First-principles data

the gas-phase reaction Ru(dmpd)2 → Ru(dmpd) + dmpd, dmpd: 2,4-dimethylpentadienyl by PBE0-D3(BJ) → shortest Ru-C distance to the leaving ligand in the reactant 2.162 Å, longest Ru-C distance to the leaving ligand in the reactant 2.205 Å, total Wiberg-Mayer bond order to the leaving ligand 1.92, Bader charge on the leaving ligand in the reactant -0.37 e, electronic dissociation energy to unrelaxed fragments 606 kJ/mol
gas-phase reaction RuCp(allyl)(CO) → RuCp(CO) + allyl by PBE0-D3(BJ) → shortest Ru-C distance to the leaving ligand in the reactant 2.112 Å, longest Ru-C distance to the leaving ligand in the reactant 2.192 Å, total Wiberg-Mayer bond order to the leaving ligand 1.42, Bader charge on the leaving ligand in the reactant -0.23 e, electronic dissociation energy to unrelaxed fragments 423 kJ/mol
gas-phase reaction Ru(allyl)2(CO)2 → Ru(allyl)(CO)2 + allyl by PBE0-D3(BJ) → shortest Ru-C distance to the leaving ligand in the reactant 2.170 Å, longest Ru-C distance to the leaving ligand in the reactant 2.265 Å, total Wiberg-Mayer bond order to the leaving ligand 1.10, Bader charge on the leaving ligand in the reactant -0.20 e, electronic dissociation energy to unrelaxed fragments 360 kJ/mol